Computed values

a bilayer of GaSe-type GaInS2 (S-In-Ga-S from the bottom) on GaSe in AbbA CaaC stacking, sites lettered from the bottom, anions in capitals, strained to a common lattice; HSE06-D3(BJ) on r2SCAN+rVV10 geometries (remark: not checked against measurements); electrostatic potential step (vacuum above minus below): 372.1 mV
SnSSe (S-Sn-Se from the top) on HfSe2 halfway between AbC AbC and AbC BcA stacking, atomic planes listed from the bottom, A/B/C for anions, layers strained to share one in-plane unit cell; rev-vdW-DF2 (remark: not checked against measurements); electrostatic potential step (vacuum above minus below): -363.5 mV
HfSSe-on-SnS2 bilayer with the HfSSe layer ordered S-Hf-Se upward, in the intermediate stacking midway between AbC AcB and AbC BaC, atomic planes listed from the bottom, A/B/C for anions, layers strained to share one in-plane unit cell; optB86b-vdW (remark: not checked against measurements); electrostatic potential step (vacuum above minus below): 11.7 mV